optB86b-vdW on r2SCAN geometries predicts that Co migration by the vacancy mechanism in W2C (P-31m) (on W's site, paired with a vacancy of W) (remark: not checked against measurements) has an Eb(solute–vacancy), with Eb > 0 for attraction of 0.38 eV.
r2SCAN predicts that antipolar orthorhombic Pbca HfO2 with a lead cation fraction of 3.12% and a compensating oxygen-vacancy concentration of 1.56% of O sites (fully relaxed, single Hf31PbO63 SQS) (remark: not checked against measurements) has a min(apc, bpc, cpc) of 5.003 angstrom, an intermediate pseudocubic lattice parameter of 5.084 angstrom and a maximum pseudocubic lattice parameter of 5.245 angstrom.
r2SCAN on HSE06 geometries gives a platinum-for-zinc substitution in ZnO (charge +2, spin 1, about C3v symmetry, nucleus: Zn with 4 O at 1.92 to 2.07 Å, 3.04 Å from the atom with the most spin, mean of 3 alike) (remark: the ground state is unsure) a quadrupole coupling constant of ⁶⁷Zn of 29.6 MHz and a Voronoi spin population of the atom of -0.001 electrons.
r2SCAN predicts that the (31-43) twinning boundary in Zr (hcp) (remark: this method missed its lab check; may depend on the cell's size) has a grain boundary formation energy of 0.618 J/m^2 and an excess volume per area, ΔV/A of 0.07 angstrom.
r2SCAN predicts that a Zn atom (bonded to 3 O; to 4 O without the defect; 2.95 Å from the defect) at an O vacancy holding two H (charge 0; as two H on metals; the missing O was bonded to 1 In and 3 Zn; nearest metals Zn at 1.9 Å, In at 2.0 Å, Zn at 2.1 Å, Zn at 2.9 Å and Zn at 3.1 Å) in amorphous InGaZnO4 of low density (4.75 g/cm³) (remark: such values missed their lab check; a learned potential made the glass) has a C_Q(⁶⁷Zn) of 46.2 MHz and an electric field gradient asymmetry parameter of 0.88.
PBEsol gives the (21-33) twin boundary in rhenium with the hexagonal close-packed structure (remark: the same calculation in r2SCAN missed its lab check) a σGB (grain boundary energy) of 1.630 J/m^2.
HISS gives near-interface oxygen vacancy in a-HfO2/a-InGaZnO4 (1.1 Å into the amorphous HfO2 from interface 1, total charge +1, reaction: H in the O vacancy → the vacancy + H on a nearby anion) (remark: one path at one site in one model; an end point may not be fully relaxed; may include a change elsewhere in the stack; not checked against measurements) a forward activation energy of 2.87 eV.
HSE06 on r2SCAN geometries predicts that a Ga atom (bonded to 4 O; 3.37 Å from the defect) at an O vacancy holding one H (charge +1; as H on metal; the missing O was bonded to 3 Ga; nearest metals Ga at 1.9 Å, Ga at 2.4 Å, Ga at 2.6 Å, Ga at 3.0 Å and Zn at 3.3 Å) in amorphous Ga-Zn mixed oxide with a molar Ga-to-Zn ratio of 2:1 (remark: such values missed their lab check; a learned potential made the glass; includes a lasting rearrangement of the glass) has a nuclear quadrupole coupling constant C_Q of ⁷¹Ga of 22.3 MHz.
ωB97X-D3(BJ) gives the transition state of the gas-phase silylation IrCp(CO)2 + SiH4 → Ir(SiH3)(CO)2 + CpH (elementary reaction 2 of 2 in the spin-singlet route) an imaginary frequency ν‡ (absolute value) of 790 cm-1, a length of the additional Ir-H bond between the two reactants of 1.70 angstrom, a bond order (Mayer) of the additional Ir···H bonding interaction between the reactants of 0.48, a length of the additional C-Si bond between the two reactants of 2.90 angstrom, a bond order (Mayer) of the additional C···Si bonding interaction between the reactants of 0.13 and a Hirshfeld charge of the first reactant fragment of 0.07 e.
r2SCAN gives an O atom (neighbours Ga at 1.84 Å (which has 3 O), In at 2.06 Å (6 O), Zn at 2.10 Å (5 O); 3.15 Å from the defect) at an O vacancy (charge +1; the missing O was bonded to 2 In and 2 Ga; nearest metals Ga at 1.9 Å, In at 2.3 Å, Ga at 2.5 Å, In at 2.8 Å and In at 3.6 Å) in amorphous oxide with a metal composition of In:Ga:Zn = 2:3:1 (remark: not checked against measurements; a learned potential made the glass; it may ionize in a larger cell; this form is never the stable one in HSE06) an isotropic component of the ¹⁷O hyperfine tensor of -38.1 MHz, a smallest-magnitude principal value of the ¹⁷O hyperfine tensor of -27.7 MHz, an intermediate-magnitude ¹⁷O A-tensor principal component of -28.4 MHz and an oxygen-17 principal hyperfine parameter A of largest magnitude of -58.1 MHz.
transition-state theory on HSE06-D3(BJ)//r2SCAN+rVV10 predicts that the reaction [C2H2N3]* + HfCp(NMe2)3 → NMe2* + [C2H2N3]Hf(C5H5)(NMe2)2 (HfCp(NMe2)3 = (cyclopentadienyl)tris(dimethylamido)hafnium) at a full inhibitor layer of 1,2,4-triazole (bound by triazole + OH* → C2H2N3* + H2O; 3.4 per nm²), less one molecule per cell, on a-SiO2 with a surface OH coverage of 4.1 per nm² (1.45 nm² supercell, gas pressure 10 Pa) (remark: not checked against measurements; a higher saddle may lie on the way; an unconfirmed saddle; one patch of a glass that a learned potential made; the slab has a lower form; with estimated vibrations) has a base-10 logarithm of the unimolecular rate constant from the adsorbed state in s⁻¹ at 250 °C of 4.2.
ωB97M-V without VV10//ωB97X-D3(BJ) predicts that gaseous TeHEt (name: ethylhydridotellurium) has a net dipole moment of 1.34 D.
LDA predicts that polar orthorhombic (Pca21) ZrO2 with Lu on 12.5% of the cation sites and Nb on 12.5% of the cation sites (stress-free, one quasi-random Zr24Lu4Nb4O64 cell, single domain, axis 1 the long one and 3 along the polarization as counted from fluorite) (remark: not checked against measurements) has a piezoelectric strain constant d33 of -3.5 pm/V, a piezoelectric strain constant d31 of -1.7 pm/V, a piezoelectric strain constant d32 of -2.6 pm/V, a piezoelectric strain constant d15 of -2.5 pm/V, a piezoelectric strain constant d24 of 10.0 pm/V and an effective thin-film piezoelectric constant d33,f, clamped in plane, along c of -4.99 pm/V.
RPBE//rev-vdW-DF2 gives Ti5Si4 (P4_12_12) (remark: not checked against measurements) a harmonic-level free energy change on formation from the elements at 200 °C of -0.748 eV atom⁻¹, a harmonic-level free energy change on formation from the elements at 300 °C of -0.744 eV atom⁻¹ and a harmonic-level free energy change on formation from the elements at 400 °C of -0.739 eV atom⁻¹.
r2SCAN ΔSCF gives a substitutional sulfur impurity complexed with an oxygen interstitial in Ge (at the measured lattice, charge +2, atom: S with 4 Ge at 2.40 to 2.57 Å and 1 O at 2.81 Å, part of the defect) (remark: such values missed their lab check, which had only other elements; one k-point can split like atoms by about 0.3 eV; less sure, as charge may have moved towards the hole) a S 2p core-level binding energy shift relative to substitutional S on the Ge site in charge state 0 of 1.05 eV and a final-state relaxation contribution to the S 2p BE shift (reference: S on the Ge sublattice at charge 0) of -0.12 eV.
HSE06 predicts that a vacancy of In in CuAu-I ordered InGaAs2 (P-4m2) (net spin 2 μB at charge -1 and 1 μB at charge -2) (remark: such values missed their lab check) has a luminescence band width at 0 K for capture of a hole by the defect with charge -2 of 0.09 eV.
r2SCAN+rVV10 gives atomic Cl/Ru(0001), clean surface (surface coverage 0.99 /nm²) a net Bader charge of the adsorbate of -0.48 e, a work function change upon adsorption of -0.07 eV and an absolute value of the Hirshfeld magnetic moment on the adsorbate of 0.00 μB.
r2SCAN-D4/SMD//B3LYP-D4 with 12 explicit outer waters predicts that the aqueous equilibrium [Fe(H2O)6]³⁺ + CH4N2O ⇌ [Fe(CH4N2O)(H2O)5]³⁺ + H2O (ligand, in any protonation state: urea) (remark: the same calculation in ωB97M-V/SMD missed its lab check; the method's mean absolute error on like measurements is 1.9 log units) has a log10 of the stability constant at 25 °C of 3.4.
r2SCAN+rVV10 gives the Mo_n cluster (n = 2) adsorbed on a 1T-phase HfS2 monolayer (remark: this method missed its lab check; reactions weren't searched for, so a lower one may exist) an energy of the configuration with broken surface bonds relative to the lowest-energy intact one of -0.65 eV.
r2SCAN+rVV10 gives a zero-bias MIM junction of FE Hf0.5Zr0.5O2(111) (Pca2_1) with Ru(0001) on both sides (6 cation planes thick, ordered alloy, hcp Ru strained to fit the film, abrupt single-domain model, polarization counted from cubic fluorite, polarized from bottom to top, with one O vacancy just above cation plane 4 from the bottom (by its place in the cubic fluorite), on a site that is fourfold in the bulk, one per 45 Å², neutral cell) (remark: not checked against measurements) a vacancy creation energy referred to O2 at 0 K, with no correction of 6.52 eV, a Bader electron transfer from the defect to the bottom electrode atoms of 0.03 and a defect-induced change in total Bader electron population of the top electrode's host atoms of 0.06.
r2SCAN predicts that WSi2 (I4/mmm) (C11b structure, in tension along [100], other stresses relaxed) (remark: past the first instability in r2SCAN) has an ε_trans along [010] at ε_axial = +15% of -3.5 %, an ε_trans along [010] at ε_axial = +15.7% of -3.9 %, an ε_trans along [010] at ε_axial = +16.2% of -4.2 %, an ε_trans along [010] at ε_axial = +16.9% of -4.6 % and an ε_trans along [010] at ε_axial = +17.5% of -5.3 %.
PBE0-D3(BJ) on r2SCAN+rVV10 geometries gives the reaction Si-C + HCl → Si-Cl + H-C of one molecule with one Si-C bond in organosilicate glass (SiCOH) with CH2 as a quarter of its bridges (modelled as Si32C16O48H32) (at the bond with the lowest transition state found) (remark: barely checked against measurements; the glass is a bond-switching model; probably about 0.2 eV too low, to judge by coupled cluster on molecules) an activation barrier ΔE‡ referenced to the molecule's most stable precursor state at the bond of 1.46 eV.
PBE0-D3(BJ)//ωB97X-D3(BJ) predicts that the gas-phase dissociative ionization e⁻ + MgH(NHMe) → MgH⁺ + NHMe + 2 e⁻ (remark: not checked against measurements) has a thermochemical onset at 0 K of 10.05 eV.
r2SCAN gives wurtzite-structure AlN containing 4.17 at.% magnesium and 4.17 at.% tin relative to total cations (fully relaxed, single Al44Mg2Sn2N48 SQS) a static dielectric tensor component ε11 = ε22 at constant strain (3 ∥ c) of 7.96 and a clamped static relative permittivity along the c axis of 9.44.
ωB97M-V/SMD//B3LYP-D4 gives the breaking of the Ga-As bond in a cluster model of GaAs, Ga(OH)2(H2O)-AsH2, on reaction with OH⁻ in the aqueous phase (microsolvated by 3 additional H2O, c(etchant) = 1 mol/L, bond hydrolysis) (remark: this method missed its lab check; the metal has fewer neighbors than in many solids, so may react far more easily than its film; the metal may hold too few waters; ωB97M-V's barriers on metals are below measured ones) a gas-phase electronic contribution to the activation free energy at 25 °C of 76.8 kJ/mol, a continuum solvation contribution to ΔG‡ at 25 °C of 12.2 kJ/mol, a ΔZPE‡ at 25 °C of -5.4 kJ/mol, a thermal enthalpy contribution to the Gibbs free energy of activation at 25 °C of -0.8 kJ/mol and a contribution of the entropy of activation to ΔG‡ at 25 °C (−TΔS‡) of -0.1 kJ/mol.
detailed balance with unit sticking on rev-vdW-DF2 gives SiBr2I2 adsorbate on TaSi2(10-12), Si-terminated (remark: this method missed its lab check on binding energies) a common logarithm of the desorption rate coefficient k_des in s⁻¹ at 200 °C of 11.0, a common logarithm of the desorption rate coefficient k_des in s⁻¹ at 300 °C of 12.0 and a common logarithm of the desorption rate coefficient k_des in s⁻¹ at 400 °C of 12.8.
r2SCAN+rVV10//rev-vdW-DF2 predicts that the reaction SiHBr* → SiBr* + H* on W(110) (remark: the same calculation in rev-vdW-DF2 missed its lab check) has an Ea from the adsorbed reactant of 0.02 eV.
PBE0-D3(BJ)/SMD//B3LYP-D4 with no outer waters gives the aqueous conversion of [Ga(C2H3O2)(H2O)5]²⁺ (octahedral, singlet, ligand bound by 1 carboxyl O) to [Ga(C2H3O2)(H2O)4]²⁺ (octahedral, singlet, ligand bound by 2 carboxyl O) (balanced by liquid water; ligand, in any protonation state: acetate) (remark: not checked against measurements) a standard free energy change ΔG° at 25 °C of 16.5 kJ/mol.
PBEsol predicts that perovskite (BaTiO3)_8 containing 6 substitutional Ca at Ba positions (single SQS cell clamped at its stress-free shape and volume, P42mc space group, pseudocubic setting with a ≤ b ≤ c, one domain, T = 0 K) (remark: the same calculation in r2SCAN+rVV10 missed its lab check; the perovskite cell's tilts and polarity may come from its cation order; the cell is polar, so this may be a frozen ferroelectric's response) has a relative permittivity εr in the b direction from the D–E chord between ±1 MV/cm of 159, a P_ind along b at 1 MV/cm of 14.00 μC/cm2 and a dielectric energy density at an applied field of 1 MV/cm in the b direction of 5.86 J/cm³.
HSE06 predicts that NiNbP (Pnma) (crystal structure from r2SCAN, cell edges b, a, c in order of increasing length) has an areal ballistic conductance for transport normal to the (001) plane of 0.169 ×10¹⁵ S/m², an areal ballistic conductance for transport normal to the (100) plane of 0.150 ×10¹⁵ S/m², an areal ballistic conductance for transport normal to the (010) plane of 0.157 ×10¹⁵ S/m², an areal ballistic conductance for transport normal to the (110) plane of 0.159 ×10¹⁵ S/m², an areal ballistic conductance for transport normal to the (101) plane of 0.166 ×10¹⁵ S/m² and an areal ballistic conductance for transport normal to the (011) plane of 0.161 ×10¹⁵ S/m².
RPBE//rev-vdW-DF2 gives the step in which adsorbed Al(CH3)3Cl and adsorbed Ti(CH3)Cl2 react to give adsorbed Ti(CH3)2Cl2 and adsorbed Al(CH3)2Cl on Al-terminated Al3Ti(110) (remark: this method puts whole depositions too far uphill; an adsorbate has partly split) an energy of reaction with all species adsorbed separately of -0.21 eV.
optB88-vdW//rev-vdW-DF2 gives the ring-opening step cyclo[CCCH2CHCCCH2CH]* -> CCH2CHCCCH2CHC* on the Ir(111) surface (remark: the same calculation in rev-vdW-DF2 missed its lab check) an Ea from the adsorbed reactant of 1.31 eV.